Calculated properties

1. thermal ALD of PtSi on Si-terminated PtSi(011) (axes b < a < c) from Pt(CH3)2(cod), then SiH2Cl2, doses: 10 Pa for 2 s then 100 Pa for 10 s, with 5 s purges, cod: 1,5-cyclooctadiene: a mean-field microkinetic model on optB88-vdW//rev-vdW-DF2 (worse than guessing on published processes) (remark: this model missed its lab check; growth from the precursor alone may be false; the model has no sink for the precursor's carbon, so any that stays limits growth; some by-products' volatility is assumed; saturation is unsure, as dense layers rebuild the surface; no growth of PtSi, with solid C favoured; that may be false, as this functional puts deposition too far uphill) net Pt growth per cycle (200 °C) 0.00 atoms/nm², net Si growth per cycle (200 °C) 0.00 atoms/nm², net Pt growth per cycle (300 °C) 0.00 atoms/nm², net Si growth per cycle (300 °C) 0.00 atoms/nm², net Pt growth per cycle (400 °C) 0.00 atoms/nm², net Si growth per cycle (400 °C) 0.00 atoms/nm²